amorphous Si3N4 with 4.3 NH2 and 4.3 NH per nm², reaction [C5H7O2]* + Ru(chd)(CO)3 → [C5H7O2]Ru(chd)(CO)2* + CO (Ru(chd)(CO)3 = tricarbonyl(1,3-cyclohexadiene)ruthenium) at a full inhibitor layer of acetylacetone (enol) (bound by Hacac + NH2* → C5H7O2* + NH3; 3.4 per nm²), 1.16 nm² cell, gas at 10 Pa / transition-state theory on r2SCAN+rVV10 (remark: not checked against measurements; its edge-sharing tetrahedra may be unusually reactive; one patch of a glass that a learned potential made; the slab has a lower form; with estimated vibrations) / Ea for desorption of the gaseous product (Arrhenius, 250 °C) 0.14 eV / log10 of the frequency factor for desorption of the gaseous product in s⁻¹ at 250 °C 13.9 / log10 k in s⁻¹ for the product desorption step at 250 °C 12.6
amorphous SiO₂ with a methylated surface, used as a model of SiOCH, having 2.8 Si-CH₃ and 1.4 OH per square nanometer, reaction O-H* + GeCl4 → O-GeCl3* + HCl, 1.45 nm² cell, gas at 10 Pa / transition-state theory on r2SCAN+rVV10 (remark: not checked against measurements; one patch of a glass that a learned potential made; the slab may have a lower form) / Ea for desorption of the gaseous product (Arrhenius, 250 °C) 0.20 eV / log10 of the frequency factor for desorption of the gaseous product in s⁻¹ at 250 °C 14.3 / log10 k in s⁻¹ for the product desorption step at 250 °C 12.4
amorphous Al₂O₃ with 7.2 OH/nm², reaction OH* + imidazole → N2C3H3* + H2O, 1.11 nm² cell, gas at 10 Pa / transition-state theory on rev-vdW-DF2//r2SCAN+rVV10 (remark: not checked against measurements; one patch of a glass that a learned potential made; other bonds change too; the slab has a lower form) / Ea for desorption of the gaseous product (Arrhenius, 250 °C) 0.80 eV / log10 k in s⁻¹ for the product desorption step at 250 °C 8.7
amorphous HfO2 with 6.7 OH per nm², reaction OH* + HCOOH → O2CH* + H2O, 1.19 nm² cell, gas at 10 Pa / transition-state theory on r2SCAN+rVV10 (remark: not checked against measurements; an upper limit; one patch of a glass that a learned potential made) / Ea for desorption of the gaseous product (Arrhenius, 250 °C) 1.07 eV / log10 of the frequency factor for desorption of the gaseous product in s⁻¹ at 250 °C 17.0 / log10 k in s⁻¹ for the product desorption step at 250 °C 6.7